Calculated properties

1. diamond-cubic Ge (Fd-3m, #227), complex of boron on a lattice site and sulfur on a lattice site, net magnetization 0 μB (q = +1), 1 μB (q = 0): DD-r2SCAN (remark: such values missed their lab check) energy released on relaxing charge state +1 from the equilibrium geometry of charge state 0 to its own 0.24 eV, HR factor, q = +1, starting at the q = 0 geometry 17, effective phonon energy ħΩ in charge state +1, along the +1/0 configuration coordinate 14 meV, energy released on relaxing charge state 0 from the equilibrium geometry of charge state +1 to its own 0.09 eV, HR factor, q = 0, starting at the q = +1 geometry 7.0, effective phonon energy ħΩ in charge state 0, along the +1/0 configuration coordinate 13 meV